Ba3CaRu2O9 [P-3m1, #164], copper-for-ruthenium substitution (Cu(Ru)), 25% Cu substitution by vdW-DF2 (remark: doubtful: a missing or small moment may come from starting with too little spin, or none) -> electronic density of states near the Fermi level (within about 0.4 eV) 0.731 states/eV per atom, total magnetization of the cell 0.015 Bohr magnetons, largest single-site spin moment (m_max) 0.010 Bohr magnetons
Ag3O4, slab cut parallel to the (010) plane, ~9 Å thick, outermost O replaced by S by AM05 -> electronic density of states near the Fermi level (within about 0.2 eV) 0.459 states/eV per atom
ZrCo2Zn [P4/mmm] by HISS -> electronic density of states near the Fermi level (within about 0.4 eV) 0.201 states/eV per atom
Sc5SiS5 [C2/m, #12] by MACE-MPA-0 (machine-learned potential) -> bulk modulus B_0 72 GPa
CuZrF6 [C2/m, #12], (100) surface, 8.6 Å thick film by mBEEF -> valence band maximum below the vacuum level 8.31 eV
HfNi4P2 [P42/mnm, #136] by DFT (r2SCAN) -> lattice parameter along the a axis 6.871 angstrom, c-axis lattice parameter 3.533 angstrom, mass per unit volume 9.463 g cm⁻³, mean nearest-neighbour (NN) spacing 2.294 angstrom, minimum nearest-neighbour distance 2.221 angstrom
Mg12AuIn3 [P4/mmm, #123], neutral gold on the magnesium site (Au(Mg)) (site 2 of 5), supercell of 32 atoms by DFT (r2SCAN) (remark: doubtful) -> electronic density of states near the Fermi level (within about 0.4 eV) 0.396 states/eV per atom
Mn2Ge [P-62m] by MACE-MPA-0 (machine-learned potential) (remark: doubtful: it relaxed to a cell whose proportions differ from the given one's by over 8%) -> single-crystal elastic constant C44 84.55 GPa, Poisson's ratio (Voigt–Reuss–Hill average) 0.283, aggregate compressional wave velocity V_P 4.725 km s⁻¹, transverse elastic wave velocity in the polycrystal 2.597 km s⁻¹, Debye temperature (elastic) 361.2 K
TaPt3Se8 [P-3m1, #164], chlorine-for-selenium substitution (Cl(Se)) (site 2 of 4), 1 of 24 replaced by HISS -> electronic density of states near the Fermi level (within about 0.4 eV) 0.268 states/eV per atom
Pt7ZnCu [P312, #149] by hybrid DFT (HSE06) -> V/N 14.6 A^3/atom
TiNbRu6 [P4/mmm, #123], neutral titanium on the ruthenium site (Ti(Ru)) (next to 8 Ru and 4 Ti), supercell of 32 atoms by rev-vdW-DF2 -> electronic density of states near the Fermi level (within about 0.4 eV) 1.123 states/eV per atom
MgHgSe2 [Pna21], (100) surface, 11.1 Å film by DFT (r2SCAN) -> conduction band minimum below the vacuum level 4.34 eV
Rb3AuSn4 [Pmmn, #59], (001) surface, 13.1 Å thick film by hybrid DFT (HSE06) -> γ_surf 0.42 J/m^2
Sn3S4Se2, neutral tin-site vacancy (V(Sn)) in a sheet, supercell of 36 atoms by DFT (LDA) (remark: doubtful) -> conduction band minimum below the vacuum level 5.35 eV
anti-NiAs-type RhB, (10-10) surface, 5.8 Å thick film by DFT (PBEsol) -> work function Φ 4.50 eV
FeCo5Pt6 [P4/mmm, #123] by MACE-MPA-0 (machine-learned potential) -> single-crystal elastic constant C44 132.8 GPa, Poisson's ratio (Voigt–Reuss–Hill average) 0.299
IrNiSi4 [R-3m], (11-20) surface, 5.9 Å film by SevenNet-l3i5 (machine-learned potential) -> γ_surf 1.24 J/m^2
WO3 [Pm-3m], Au substituting for W, 1 in 8 by DFT (r2SCAN) (remark: doubtful) -> total magnetization of the cell 0.330 Bohr magnetons, largest single-site spin moment (m_max) 0.029 Bohr magnetons
Y3MnAl3SiGe [P-6, #174] by DFT (r2SCAN) (remark: doubtful) -> bulk modulus B_0 87 GPa
SbSe2 [C2/m, #12], 2D sheet, 4-layer by rVV10 -> conduction band minimum below the vacuum level 4.34 eV
ZrRh3Zn2 [P-3m1, #164], niobium-for-zirconium substitution (Nb(Zr)), 1 of 6 replaced by PET-OMat-S (machine-learned potential) -> substitution energy 0.89 eV
Mn2Fe2PdNi3 [P4/mmm, #123], (110) surface, 3.7 Å thick film by DFT (PBEsol) -> work function Φ 4.64 eV
Ca2MnSbO6 [P21/m], Pt substituting for Mn, 1 in 4 by optB88-vdW (remark: not the ground state) -> total magnetization of the cell 13 Bohr magnetons, largest single-site spin moment (m_max) 3.874 Bohr magnetons
AlNbO4 [P2/c, #13], (001) surface, 7.3 Å thick film by HSE03 -> computed energy band gap 4.01 eV
Pt2Ag3, slab cut parallel to the (110) plane, ≈9-Å-thick layer, film plane {210} in the underlying cubic frame, outermost Ag exchanged for Au by DFT (PBEsol) -> mean nearest-neighbour (NN) spacing 2.697 angstrom, thickness t measured between outermost atomic centres 7.707 angstrom, distance from a substituent to the closest unsubstituted atom of the slab 2.703 angstrom
Sc3InO [Pm-3m, #221] by OFR2 -> electronic density of states near the Fermi level (within about 0.4 eV) 0.723 states/eV per atom
Sc6As2Te3Se [P-1, #2], phosphorus-for-tellurium substitution (P(Te)) (site 1 of 2), 1 of 9 replaced by DFT (r2SCAN) -> lattice parameter along the a axis 3.984 angstrom, lattice parameter b 8.054 angstrom, c-axis lattice parameter 8.941 angstrom, average of the 6 shortest interatomic distances from the doping site 2.650 angstrom, relative change in volume per atom -1.325 %
Ni6In2C [P4/mmm, #123], nitrogen-for-carbon substitution (N(C)), 1 of 4 replaced by DFT (PBEsol) -> substitution energy -0.21 eV
BeGeN2 [I-42d, #122], (110) surface, 8.9 Å thick film by r²SCAN+SOC (remark: doubtful: it includes the strain energy of another functional's geometry) -> γ_surf 2.33 J/m^2
WPd3 [Fmmm, #69] by DFT (r2SCAN) -> V/N 14.8 A^3/atom
Zr3CoBi [P21/m, #11], (010) surface, 7.9 Å thick film by hybrid DFT (HSE06) (remark: doubtful: it includes the strain energy of another functional's geometry) -> γ_surf 1.63 J/m^2
Zr8Au [I4/mmm, #139], (001) surface, 8.4 Å thick film by HSEsol (remark: doubtful: it includes the strain energy of another functional's geometry) -> γ_surf 1.59 J/m^2